La$_8$AuAl$_2$ intermetallic (space group C2/m, no. 12) / DFT-r2SCAN / interband ε2 (0.5 eV) 97 / interband ε2 (0.75 eV) 62 / interband ε2 (1 eV) 45 / interband ε2 (1.25 eV) 39 / interband ε2 (1.5 eV) 35 / interband ε2 (2 eV) 24
La$_3$Pt$_4$Sn$_4$ intermetallic (space group Immm, no. 71) / DFT-r2SCAN / interband ε2 (3 eV) 12 / interband ε2 (5 eV) 9.2
FeRhPd$_6$ intermetallic (space group P4/mmm, no. 123) / DFT-r2SCAN / interband ε2 (0.5 eV) 90 / interband ε2 (0.75 eV) 65 / interband ε2 (1 eV) 53 / interband ε2 (1.25 eV) 45 / interband ε2 (1.5 eV) 37 / interband ε2 (2 eV) 27
TaNb6Pt (space group Amm2) / DFT-r2SCAN / interband ε2 (3 eV) 16 / interband ε2 (5 eV) 15
NiRh$_3$ intermetallic (space group P4/mmm, no. 123) / DFT-r2SCAN / interband ε2 (0.5 eV) 233 / interband ε2 (0.75 eV) 123 / interband ε2 (1 eV) 75 / interband ε2 (1.25 eV) 56 / interband ε2 (1.5 eV) 44 / interband ε2 (2 eV) 29
Y2ScMgO (space group P4/mmm) / DFT-r2SCAN / interband ε2 (3 eV) 8.9 / interband ε2 (5 eV) 5.5
calcium magnesium bismuth nitride (CaMg$_2$BiN) (space group P4/mmm, no. 123) / DFT-r2SCAN / interband ε2 (0.5 eV) 5.1 / interband ε2 (0.75 eV) 5.6 / interband ε2 (1 eV) 5.3 / interband ε2 (1.25 eV) 5.3 / interband ε2 (1.5 eV) 5.6 / interband ε2 (2 eV) 5.9
lanthanum platinum gold silicide (La$_2$Pt$_4$AuSi$_3$) (space group P$\bar{4}$m2, no. 115) / DFT-r2SCAN / interband ε2 (3 eV) 10 / interband ε2 (5 eV) 8.0
LaPtZn intermetallic (space group Pnma, no. 62) / DFT-r2SCAN / interband ε2 (3 eV) 11 / interband ε2 (5 eV) 7.5
Co$_5$In intermetallic (space group Cmmm, no. 65) / DFT-r2SCAN / interband ε2 (3 eV) 12 / interband ε2 (5 eV) 5.5
Ca$_2$Ni$_3$CuSn$_4$ intermetallic (space group P$\bar{4}$m2, no. 115) / DFT-r2SCAN / interband ε2 (0.5 eV) 75 / interband ε2 (0.75 eV) 35 / interband ε2 (1 eV) 26 / interband ε2 (1.25 eV) 16 / interband ε2 (1.5 eV) 15 / interband ε2 (2 eV) 9.6
Mg$_4$Ni$_3$Sn$_8$ intermetallic (space group P$\bar{4}$m2, no. 115) / DFT-r2SCAN / interband ε2 (3 eV) 14 / interband ε2 (5 eV) 4.6